{"formula": "MoCo2B4", "case": "(001) film, about 12 Å thick, with Fe for the outermost Co", "xc": "DFT (PBEsol)", "net moment [μB per atom]": 0.20}
{"formula": "Co3NiSi8", "sg": "I4/mmm", "xc": "DFT (PBE)", "density of states within about 0.4 eV of the Fermi level [states/eV per atom]": 0.260}
{"formula": "Ga3Se2S", "sg": "Cm", "case": "nanosheet, 2-layer stack", "xc": "HSE06@PBE", "electron affinity [eV]": 3.62}
{"formula": "TaWSe4", "case": "Fe_Ta defect in a sheet, on 1 of 6 sublattice sites", "xc": "DFT (PBE)", "lattice constant a [Å]": 3.369, "lattice constant b [Å]": 5.858, "height between the outermost atoms [Å]": 3.420, "mean distance from the doped site to its 6 nearest neighbours [Å]": 2.446, "change in area per atom [%]": -1.754}
{"formula": "Al2CS", "sg": "R3m", "case": "Vac_S^× defect, biaxial ε_∥ = -2%, (0001) plane in the ordered lattice's basis, cell size 28 atoms, μ_i at pure-element values", "xc": "DFT (PBEsol)", "remark": "doubtful: it includes the strain energy of another functional's geometry", "defect formation energy [eV]": 3.08}
{"formula": "Ga5P2As2Sb", "sg": "R3m", "case": "(11-20) surface, 6.1 Å slab", "xc": "DFT (PBE)", "ionization potential [eV]": 5.06}
{"formula": "Fe3NiB4", "sg": "Imm2", "xc": "DFT (LDA)", "net moment [μB per atom]": 0.44}
{"formula": "SiC3", "sg": "P-4m2", "xc": "DFT (r2SCAN)", "density [g/cm³]": 3.328, "mean distance to the nearest neighbour [Å]": 1.693, "mean distance from C to its 4 nearest neighbours [Å]": 1.708, "mean distance from Si to its 4 nearest neighbours [Å]": 1.823}